Simulation summary

Crystal; Space group; Case; Theory; Result
AlN; P6_3mc; sulfur on the nitrogen sublattice at a threading edge dislocation with b = 1/3⟨11-20⟩, Burgers vector 1/3⟨11-20⟩, line along [0001], glide plane (1-100), core structure: 4 ring, one defect per 10.0 Å of line; r2SCAN; "nearest-neighbor distance of S in bulk, q = +1 2.21 Å; Löwdin atomic charge on S in the bulk (q = +1) -0.24 e"
SiC; P6_3mc; sulfur on the carbon sublattice at a threading edge dislocation with b = 1/3⟨11-20⟩, 4H, Burgers vector b = 1/3⟨11-20⟩, dislocation line ∥ [0001], (1-100) glide plane, most stable core found, one defect every 10.1 Å along the dislocation; r2SCAN; "nearest-neighbor distance of S in bulk, q = +2 2.19 Å; Löwdin atomic charge on S in the bulk (q = +2) 0.00 e"